Calculated properties

| formula | symmetry | functional | C 2p orbital occupancy per atom | occupied C 2p band center relative to the valence band maximum [eV] | H 1s orbital occupancy per atom | occupied H 1s band center relative to the valence band maximum [eV] | O 2p orbital occupancy per atom | occupied O 2p band center relative to the valence band maximum [eV] |
|---|---|---|---|---|---|---|---|---|
| C3H9ClN2O2 | P21 | r2SCAN+rVV10 | 2.5 | -5.14 | 0.5 | -6.01 | 4.7 | -2.72 |